Q: What does RPBE//rev-vdW-DF2 give for the reaction Ru(C2H5)Cp(CO)2* → Ru(C2H5)(CO)2* + (Cp)* on Ru(10-15) precovered with 8.9 O per nm² (1.69 nm² cell) (remark: the layer has a lower arrangement that the search missed; the layer rearranges into a higher form than its reference, and a lower one may exist; the search may have missed a lower arrangement of the layer; DFT didn't follow the whole path)?
A: The apparent activation barrier, referenced to the gas-phase reactant is 2.55 eV.

Task: estimate the RPBE//rev-vdW-DF2 result for the reaction RhCp(CO)2* → RhCp(CO)* + CO* on Rh(211) precovered with 1.7 (Cp) per nm² (1.78 nm² cell) (remark: the layer rearranges into a higher form than its reference, and a lower one may exist; the search may have missed a lower arrangement of the layer).
Answer: apparent activation barrier, referenced to the gas-phase reactant -1.12 eV and change in apparent activation energy relative to the clean surface, both measured from the gas phase 1.33 eV

Q: What does RPBE//rev-vdW-DF2 give for the reaction MoH2Cp2* → MoH2(Cp)* + (Cp)* on Mo(110) precovered with 1.1 (Cp) per nm² (1.75 nm² cell)?
A: The apparent activation barrier, referenced to the gas-phase reactant is -1.71 eV.

Task: estimate the RPBE//rev-vdW-DF2 result for the reaction Si3H8* → SiH3SiH2* + SiH3* on Si-terminated C54-TiSi2(111) precovered with 3.9 (Cp) per nm² (1.82 nm² cell) (remark: the layer has a lower arrangement that the search missed; the saddle has no imaginary mode on a rigid slab; the layer rearranges into a higher form than its reference, and a lower one may exist; DFT didn't follow the whole path).
Answer: apparent activation barrier, referenced to the gas-phase reactant 3.89 eV

Q: What does RPBE//rev-vdW-DF2 give for the reaction WO2Cl2* → WOCl2* + O* on Si-terminated tetragonal WSi2(112) precovered with 8.0 Cl per nm² (1.24 nm² cell) (remark: the layer has a lower arrangement that the search missed; the surface itself rearranges; the layer rearranges into a higher form than its reference, and a lower one may exist; may include a further rebuilding of the surface)?
A: The apparent activation barrier, referenced to the gas-phase reactant is 2.86 eV and the change in apparent activation energy relative to the clean surface, both measured from the gas phase is 3.14 eV.

Task: estimate the RPBE//rev-vdW-DF2 result for the reaction SiH4* → SiH3* + H* on Ir(211) precovered with 1.6 hfac per nm² (1.82 nm² cell, hfac: hexafluoroacetylacetonate) (remark: the saddle is mainly another motion than the bond's breaking; a reactant or product has no intact minimum).
Answer: apparent activation barrier, referenced to the gas-phase reactant 0.91 eV

Task: estimate the RPBE//rev-vdW-DF2 result for the reaction SiHCl3* → SiHCl2* + Cl* on Si-terminated MnP-type RhSi(011) (axes b < a < c) precovered with 3.8 PF3 per nm² (1.58 nm² cell).
Answer: apparent activation barrier, referenced to the gas-phase reactant 2.49 eV

Q: What does optB88-vdW//rev-vdW-DF2 give for SiH₃Cl* → SiH₂Cl* + H* on the Si-terminated tetragonal MoSi₂(112) surface with 9.7 CO/nm² preadsorbed (1.24 nm² cell) (remark: the same calculation in rev-vdW-DF2 missed its lab check on clean surfaces' barriers; the layer has a lower arrangement that the search missed; the surface itself rearranges; counts from the reactant's rearranged layer; the top may be too high, as its layer is in a higher form than the reactant's; may include a further rebuilding of the surface; the top lies below the separated reactants or products)?
A: The apparent activation barrier, referenced to the gas-phase reactant is 0.94 eV and the change in apparent activation energy relative to the clean surface, both measured from the gas phase is 0.93 eV.

Q: What does RPBE//rev-vdW-DF2 give for the reaction Ni(iPr-amd)2* → Ni(iPr-amd)* + iPr-amd* on Ni/Si-terminated NiSi(010) (axes b < a < c) (iPr-amd: N,N'-diisopropylacetamidinate) (remark: may include a sideways shift of the top layer, which this method favours)?
A: The apparent activation barrier, referenced to the gas-phase reactant is 0.10 eV.

Task: estimate the rev-vdW-DF2 result for the reaction NbBr5* → NbBr4* + Br* on Si-terminated NbSi2(10-12) precovered with 3.3 N(CH3)2 per nm² (1.53 nm² cell) (remark: this method missed its lab check on clean surfaces' barriers; the saddle has no imaginary mode on a rigid slab; the search may have missed a lower arrangement of the layer).
Answer: apparent activation barrier, referenced to the gas-phase reactant -2.38 eV and change in apparent activation energy relative to the clean surface, both measured from the gas phase 0.38 eV

Task: estimate the RPBE//rev-vdW-DF2 result for the decomposition of SiH₂I₂* to SiHI₂* + H* over Co/Si-terminated CoSi(100) in the presence of preadsorbed atomic iodine (5.1 atoms/nm²) (1.17 nm² cell) (remark: the layer rearranges into a higher form than its reference, and a lower one may exist; the search may have missed a lower arrangement of the layer; any barrier to entering the layer is left out).
Answer: apparent activation barrier, referenced to the gas-phase reactant 1.86 eV